Computed values

## MgBe₅S₂Te₄ (P3m1, No. 156)
CHGNet 0.3.0+D3(BJ) (machine-learned potential) results
lowest zone-centre optic mode frequency (negative when imaginary): 13.97 1/cm

## YIn₃GaN₅ (R3m, No. 160)
PET-OMat-S (machine-learned potential) results
atomic volume: 15.7 Å³/atom

## Pb4ZnS5 (I4)
PBEsol results
lowest zone-centre optic mode frequency (negative when imaginary): -31.08 1/cm

## SrNiGaGe₂ (I4mm, No. 107)
PBEsol results
formation energy: -0.52 eV per atom